Computed values

According to WC, Ba2Si(001) surface [Pnma, No. 62] (19.9 Å thick film) (remark: doubtful: it includes the strain energy of another functional's geometry) has a γ_surf of 0.45 J/m^2.

According to optPBE-vdW, the (101) surface of Ti2Ru3Ga [P4/mmm] (11.5 Å film) (remark: doubtful: it includes the strain energy of another functional's geometry) has a γ_surf of 2.74 J/m^2.

At the HSE06 level, Rb2H2Te(010) surface [C2/c, No. 15] (11.8 Å thick film) shows a γ_surf of 0.18 J/m^2.

According to r2SCAN+rVV10+SOC, Bi2IrSc4(101) surface [I4/mcm, No. 140] (12.3 Å thick film) (remark: doubtful: it includes the strain energy of another functional's geometry) has a γ_surf of 1.36 J/m^2.

At the PBEsol level, Zr2S3(11-20) surface [R-3, No. 148] (12.3 Å thick film) shows a γ_surf of 0.87 J/m^2.

At the SevenNet-0 (machine-learned potential) level, the (010) surface of NiV2O6 [Amm2] (10.7 Å film) shows a γ_surf of 0.53 J/m^2.

According to optPBE-vdW, GaTi3N(101) surface [P4/mbm, No. 127] (13.5 Å thick film) (remark: doubtful: it includes the strain energy of another functional's geometry) has a γ_surf of 2.30 J/m^2.

According to HSE03, PtScGe(001) surface [Pnma, No. 62] (14.8 Å thick film) (remark: doubtful: it includes the strain energy of another functional's geometry) has a γ_surf of 1.86 J/m^2.